Simulation summary

(001)-oriented monoclinic HfO₂ between two (111)-oriented TiN electrodes, model's only Ti atom bonded to three N in the electrode in a stack / PBEsol on r2SCAN geometries (remark: atoms' shifts narrowly missed their lab check; one small model of the interface) / Ti 2p XPS chemical shift in the initial-state picture, measured from the mean line position inside the electrode: -0.48 eV
orthorhombic-phase Hf₀.₅Zr₀.₅O₂ with TiN(111) top and bottom electrodes and 5.6 O atoms added per nm², model's only Ti atom bonded to three N and two O in the electrode in a stack / PBEsol on r2SCAN geometries (remark: atoms' shifts narrowly missed their lab check; one small model of the interface; the oxide has a head-to-head domain wall) / Ti 2p XPS chemical shift in the initial-state picture, measured from the mean line position inside the electrode: -0.32 eV